Simulation summary

When substitutional Sb on the Mg site (SbMg) in cubic ordered Mg0.75Cd0.25Te (space group P-43m) (an ordered alloy) is calculated with r²SCAN+rVV10, the minimum Sb–Te interatomic distance in charge state 0 is 2.98 angstrom, the distance of the Sb atom from the lattice site, charge 0 is 0.88 angstrom, the minimum Sb–Te interatomic distance in charge state -1 is 3.00 angstrom and the distance of the Sb atom from the lattice site, charge -1 is 1.11 angstrom.